Simulation summary

Within r2SCAN+rVV10, Rh(100) + 0.9 N/nm² (adsorbed on the bare surface) (in-plane supercell area: 1.15 nm2) (remark: its electronic state is in doubt) is found to have an initial mean Bader charge of surface Rh later bonded to 1 added N of -0.04 e, a mean Bader charge of surface Rh bonded to 1 added N, after modification of 0.17 e, a starting mean length of the surviving Rh–Rh back bonds at surface Rh to which 1 added N will be bonded of 2.650 angstrom and a mean d(Rh–Rh) of intact back bonds, post-modification, surface Rh with 1 added N of 2.684 angstrom.
hydroxylated α-Al2O3(1-102), with 4.1 terminal OH and 4.1 bridging OH per nm², after replacing 8.2 OH per nm² by Br (in-plane supercell area: 1.22 nm2) was studied in r2SCAN+rVV10 (remark: a rebuilt layer, which a real surface needn't reach; the starting surface has a lower form), where its initial mean Bader charge of surface Al later bonded to 1 added Br equals 2.59 e, its mean Bader charge of surface Al bonded to 1 added Br, after modification equals 2.56 e and its starting mean length of the surviving Al–O back bonds at surface Al to which 1 added Br will be bonded equals 1.915 angstrom.